| Formula | System | Method | Remark | Result |
|---|---|---|---|---|
| the reaction Al(N(CH3)2)I2* → Al(N(CH3)2)I* + I* on Al/Cu-terminated θ-CuAl2(101) | - | optB88-vdW//rev-vdW-DF2 | the same calculation in rev-vdW-DF2 missed its lab check | energy barrier for the surface reaction from the adsorbed initial state 0.18 eV; apparent activation barrier, referenced to the gas-phase reactant -2.20 eV |
| reaction IrCp(CO)2* → Ir(cyclo[CCHCHCHCH])(CO)2* + H* on Ir(211) precovered with 7.7 CO per nm² | simulation cell of 1.82 nm² in the surface plane | r²SCAN+rVV10//rev-vdW-DF2 | the same calculation in rev-vdW-DF2 missed its lab check on clean surfaces' barriers; an adsorbate's ring lies on the surface, and has nearly left its metal; an adsorbed state may be short-lived | energy barrier for the surface reaction from the adsorbed initial state 0.92 eV |
| the reaction Mo(cyclo[CCHCHCHCH])(Cp)* → Mo(Cp)* + cyclo[CCHCHCHCH]* on Mo(111) | - | optB88-vdW//rev-vdW-DF2 | the same calculation in rev-vdW-DF2 missed its lab check; an adsorbate's ring lies on the surface, and has nearly left its metal; the barrier may be far too high, as the path may not begin at the reactant's lowest pose | energy barrier for the surface reaction from the adsorbed initial state 0.93 eV |
| reaction Hf(NH3)CpCl3* → Hf(HCl)(NH2)CpCl2* on Hf/N-terminated HfN(100) | - | optB88-vdW//rev-vdW-DF2 | the same calculation in rev-vdW-DF2 missed its lab check; an adsorbate's ring lies on the surface, and has nearly left its metal; the barrier may be far too high, as the path may not begin at the reactant's lowest pose; a reactant or product has no intact minimum; further bonds break past the saddle | energy barrier for the surface reaction from the adsorbed initial state 2.14 eV |
| decomposition step of surface-bound cyclic CCCH₂CHCHCHCHCH to cyclic CCCH₂CHCCHCHCH plus adsorbed H on Rh(100) | - | rev-vdW-DF2 | this method missed its lab check | energy barrier for the surface reaction from the adsorbed initial state 0.52 eV |
| the reaction CHNH* → CH* + NH* on Al/Ni-terminated NiAl(110) precovered with 5.3 Al(CH3) per nm² | 0.94 nm² cell | rev-vdW-DF2 | this method missed its lab check on clean surfaces' barriers | energy barrier for the surface reaction from the adsorbed initial state 1.27 eV; TS energy shift, covered minus clean surface, gas-referenced 0.45 eV |
| the reaction SiHI2* → SiI2* + H* on Ru/Si-terminated CsCl-type RuSi(110) precovered with 10.3 Si per nm² | 0.97 nm² cell | optB88-vdW//rev-vdW-DF2 | the same calculation in rev-vdW-DF2 missed its lab check on clean surfaces' barriers; the saddle has no imaginary mode on a rigid slab; the barrier may be too low, as DFT didn't follow the whole path | energy barrier for the surface reaction from the adsorbed initial state 0.66 eV; activation barrier for the back reaction starting from separately adsorbed products 1.30 eV; TS energy shift, covered minus clean surface, gas-referenced 0.72 eV |
| Co(PF₃)₃* → Co(PF₃)₂* + PF₃* on Co(0001) | - | r²SCAN+rVV10//rev-vdW-DF2 | the same calculation in rev-vdW-DF2 missed its lab check; a bond is so stretched that an adsorbate may be little more than its pieces; a ligand is bound by another atom than usual; its magnetic state may differ from rev-vdW-DF2's | energy barrier for the surface reaction from the adsorbed initial state 0.42 eV |
| the reaction CN* → C* + N* on Al/Co-terminated CoAl(110) precovered with 3.3 I per nm² | 0.91 nm² cell | rev-vdW-DF2 | this method missed its lab check on clean surfaces' barriers | energy barrier for the surface reaction from the adsorbed initial state 2.34 eV; activation barrier for the back reaction starting from separately adsorbed products 2.06 eV; TS energy shift, covered minus clean surface, gas-referenced 0.21 eV |
| HCHO* dissociation to HCO* + H* on CH₂CHCH₂/Ru(0001) with 2.9 CH₂CHCH₂ species/nm² | simulation cell of 1.02 nm² in the surface plane | r²SCAN+rVV10//rev-vdW-DF2 | the same calculation in rev-vdW-DF2 missed its lab check on clean surfaces' barriers | energy barrier for the surface reaction from the adsorbed initial state 0.15 eV; TS energy shift, covered minus clean surface, gas-referenced -0.09 eV |
| reaction Ti(C6H6)2* → Ti(cyclo[CCHCHCHCHCH])(C6H6)* + H* on Si-terminated C54-TiSi2(111) precovered with 7.7 CH3 per nm² | simulation cell of 1.82 nm² in the surface plane | optB88-vdW//rev-vdW-DF2 | the same calculation in rev-vdW-DF2 missed its lab check on clean surfaces' barriers; the surface itself rearranges; the layer rearranges into a higher form than its reference, and a lower one may exist; the barrier may be too low, as DFT didn't follow the whole path | energy barrier for the surface reaction from the adsorbed initial state 2.42 eV; apparent activation barrier, referenced to the gas-phase reactant 1.68 eV |
| reaction Zr(CH3O)(MeCp)2* → Zr(MeCp)2* + CH3O* on Al-terminated D023-ZrAl3(110) | - | optB88-vdW//rev-vdW-DF2 | the same calculation in rev-vdW-DF2 missed its lab check; the barrier may be far too high, as the path may not begin at the reactant's lowest pose | energy barrier for the surface reaction from the adsorbed initial state 1.35 eV |
| formation of SiI₂N(C(CH₃)(NCH(CH₃)₂))(CH(CH₃)₂)* and I* from SiI₃N(C(CH₃)(NCH(CH₃)₂))(CH(CH₃)₂)* on the CoSi₂(110) surface terminated by Co and Si atoms | - | RPBE//rev-vdW-DF2 | a lower, chelated state may have been missed; further bonds break past the saddle; the reactant is unbound in this method, so this means little | energy barrier for the surface reaction from the adsorbed initial state 0.32 eV |
| reaction NiCp(NO)* → Ni(Cp)* + NO* on Si-terminated NiSi2(111) precovered with 5.2 I per nm² | simulation cell of 1.15 nm² in the surface plane | RPBE//rev-vdW-DF2 | an adsorbed state may be short-lived; the reactant is unbound in this method, so this means little | energy barrier for the surface reaction from the adsorbed initial state 0.42 eV |
| the reaction Ru(CH3C(O)CHC(CH2)O)(acac)2* → Ru(acac)2* + CH3C(O)CHC(CH2)O* on Al/Ru-terminated RuAl(110) | acac: acetylacetonate | optB88-vdW//rev-vdW-DF2 | the same calculation in rev-vdW-DF2 missed its lab check; a much lower path may exist; the saddle is mainly another motion than the bond's breaking | energy barrier for the surface reaction from the adsorbed initial state 1.28 eV |
| elementary step SiH₄* → SiH₃* + H* on NiSi(111) (Ni/Si termination) precovered with 1.9 ethylcyclopentadienyl (EtCp) per nm² | simulation cell of 1.54 nm² in the surface plane | r²SCAN+rVV10//rev-vdW-DF2 | the same calculation in rev-vdW-DF2 missed its lab check on clean surfaces' barriers; an adsorbed state may be short-lived; the saddle has no imaginary mode on a rigid slab | energy barrier for the surface reaction from the adsorbed initial state 0.10 eV |
| reaction Al(CH3)* → Al* + CH3* on Al/Cu-terminated η2-CuAl(001) (axes b < c < a) | - | optB88-vdW//rev-vdW-DF2 | the same calculation in rev-vdW-DF2 missed its lab check | energy barrier for the surface reaction from the adsorbed initial state 0.39 eV |
| bond scission of adsorbed SiFN(CH₃)₂ that gives N(CH₃)₂* and SiF* on the Si-terminated (110) surface of Mo₅Si₃ | - | RPBE//rev-vdW-DF2 | - | energy barrier for the surface reaction from the adsorbed initial state 1.12 eV |
| the reaction SiCl3CH3* → CH3* + SiCl3* on Si/Ti-terminated Ti5Si3(0001) | - | RPBE//rev-vdW-DF2 | the program warned about an electronic state; only an estimate, as no saddle converged; the reactant is unbound in this method, so this means little | energy barrier for the surface reaction from the adsorbed initial state 0.42 eV |